Calculated properties

With ωB97M(2)//PBE0-D3(BJ), we obtain for the gas-phase reaction SiCl2(OH)2 → SiCl2(OH) + OH (remark: not checked against measurements) an enthalpy of bond dissociation at 298 K of 555.0 kJ mol⁻¹.